{"formula": "Zn2CrN3", "sg": "Cmc21, #36", "case": "(001)-oriented surface", "xc": "r2SCAN meta-GGA", "surface energy [J/m²]": 1.16}
{"formula": "PtGe", "sg": "P213", "xc": "r2SCAN meta-GGA", "density [g/cm³]": 13.48, "energy above competing phases [meV/atom]": 201, "cohesive energy [eV/atom]": 5.05, "states at Fermi level [per eV per atom]": 0.26}
{"formula": "Zn3In2N4", "sg": "P42/nmc, #137", "xc": "r2SCAN meta-GGA", "calculated band gap [eV]": 0.00}
{"formula": "Ta4Co8CuAl3", "sg": "Pm-3m, #221", "xc": "PBEsol+DMFT at 600 K with a fixed double counting, paramagnetic", "paramagnet's gap by DMFT [eV]": 0.0, "mass enhancement by DMFT": 1.80, "electronic heat capacity coefficient γ by DMFT, per formula unit [mJ/(mol K²)]": 93.0, "largest instantaneous local moment along one axis by DMFT [μB]": 1.46, "paramagnet's largest lasting local moment along one axis by DMFT [μB]": 0.46}
{"formula": "Y2RuO5", "sg": "P63/mmc, #194", "xc": "r2SCAN meta-GGA", "formation energy [eV per atom]": -2.73}
{"formula": "Mg19P2N10Te", "sg": "P63/mmc, #194", "case": "(10-11)-oriented surface", "xc": "r2SCAN meta-GGA", "remark": "may be polar", "surface energy [J/m²]": 1.31}
{"formula": "GaGe2Sb", "sg": "I-42d, #122", "xc": "r²SCAN+rVV10", "shear modulus [GPa]": 40, "Young's modulus [GPa]": 98}
{"formula": "LaTi6O12", "sg": "C2/m, #12", "xc": "HSE06 hybrid DFT", "volume [Å³ per atom]": 11.6}